Computed values

| compound | symmetry | case | theory | remark | density of states within about 0.2 eV of the Fermi level [states/eV per atom] | spin polarisation near the Fermi level [%] | largest spin moment on one atom [μB] |
|---|---|---|---|---|---|---|---|
| Cu2Mn2AsSb | P4mm | +1.2% uniaxial strain along [001] | LDA | not the ground state | 0.579 | -37.96 | 3.905 |